DFT results

Compound  Space group  System  Method  Remark  Result
zinc-blende BP  F-43m, cubic  Ru interstitial  r²SCAN with HSE06 band edges  a lower state may be missing; such peaks were too low in GaN  luminescence band maximum for radiative capture of an electron by the defect with charge +1 0.94 eV
alpha-quartz SiO2  P3221  Pb on Si's site  r²SCAN with HSE06 band edges  such peaks were too low in GaN  luminescence band maximum for radiative capture of a hole by the defect with charge -1 3.42 eV
tungstenite (WS2)  P63/mmc, hexagonal  substitutional Fe impurity at the W site  r²SCAN+rVV10 with HSE06 band edges  such peaks were too low in GaN; this method missed its lab check on levels  luminescence band maximum for radiative capture of an electron by the defect with charge 0 0.75 eV
Cu2O  Pn-3m, cubic  substitutional Fe impurity at the Cu site  r²SCAN with HSE06 band edges  such peaks were too low in GaN; this method missed its lab check on levels  luminescence band maximum for radiative capture of a hole by the defect with charge 0 1.00 eV
4H-SiC  P63mc  interstitial Cr  r²SCAN with HSE06 band edges  a lower state may be missing; such peaks were too low in GaN  luminescence band maximum for radiative capture of an electron by the defect with charge +2 1.64 eV
rutile MgF2  P42/mnm, tetragonal  Zn interstitial  r²SCAN with HSE06 band edges  a lower state may be missing; such peaks were too low in GaN  luminescence band maximum for radiative capture of a hole by the defect with charge 0 4.15 eV
cubic BN  -  Mo interstitial  r²SCAN with HSE06 band edges  a lower state may be missing; not converged with the cell's size; such peaks were too low in GaN  luminescence band maximum for radiative capture of an electron by the defect with charge +1 2.89 eV
GaAl7N8  Cm  Be on Al's site, an ordered alloy, on the 4b site with 4 N neighbours at a mean 1.89 Å  r²SCAN with HSE06 band edges + a polaron self-interaction correction  such peaks were too low in GaN; this method missed its lab check on levels  luminescence band maximum for radiative capture of an electron by the defect with charge 0 2.93 eV